## ordered Ta₂.₂Nb₀.₈B₄ [#71]
r2SCAN results
R at λ = 450 nm: 49 %
R at λ = 550 nm: 49 %
R at λ = 633 nm: 55 %
R at λ = 650 nm: 56 %

## P₃S₂Sc₆Se [#12]
r2SCAN results
formation energy: -1.9 eV per atom

## PrRh2Ge2 [I4/mmm]
r2SCAN results
bare plasma frequency ωpl: 4.03 eV
rms Fermi velocity ⟨v_F²⟩^(1/2): 4.39 ×10⁵ m/s
λ × ρ0: 15.8 ×10⁻¹⁶ Ω m²
ħω_p,min: 3.36 eV
Drude plasma energy (maximum over directions): 5.12 eV
ρλ product along the best axis: 11.0 ×10⁻¹⁶ Ω m²

## Ba₂CuSb₂ [#12]
r²SCAN+rVV10 results
interband contribution to ε2 at 3 eV: 9.6
interband contribution to ε2 at 5 eV: 7.1

## Ba₃O₉ThZr₂ [#164]
r2SCAN results
formation energy: -3.6 eV per atom

## Ni₂U [#194]
r2SCAN results
N_6d(EF) of U in states/(eV·U atom): 0.38
N_5f(EF) of U in states/(eV·U atom): 1.51
N_3d(EF) of Ni in states/(eV·Ni atom): 0.41

## GeHfV [#139]
r2SCAN results
G: 89.1 GPa
Young's modulus: 221 GPa
Poisson's ratio ν: 0.24
crystallographic density Dx: 10.1 g/cc
bulk modulus: 141 GPa
universal anisotropy: 1.4

## CeCoF₆Tl [#163]
r²SCAN+U results
formation energy: -3.1 eV per atom

## Ag3VO4 [P-43n]
r²SCAN shifted to the HSE06 gap results
n∞: 2.32
electronic dielectric constant: 5.37
refractive index n (λ = 589 nm): 2.50
direct absorption onset at α = 1 μm⁻¹: 2.50 eV
calculated absorption edge offset above Eg: 0.40 eV
direct absorption onset at α = 10 μm⁻¹: 2.95 eV

## Eu₂O₈SrV₂ [#166]
r2SCAN results
mean Bader charge on strontium atoms: 1.68 e
mean Bader charge on europium atoms: 1.71 e
mean Bader charge on vanadium atoms: 2.20 e
mean Bader charge on oxygen atoms: -1.19 e

## As₃Ba₂La₄O₂ [#139]
r²SCAN+rVV10 results
free-carrier plasma energy without interband screening: 2.55 eV
lowest principal unscreened plasma frequency: 0.25 eV
first (lowest) plasmon energy: 10.87 eV
solar absorptance of an opaque sample: 65 %
luminous transmittance T_lum for a 10 nm thin film: 61 %
energy width ΔE of the hyperbolic window: 0.09 eV

## C₁₂H₄F₆ [#15]
r²SCAN+rVV10 results
mean C Bader volume: 9.3 Å^3
mean H Bader volume: 6.0 Å^3
mean F Bader volume: 14.5 Å^3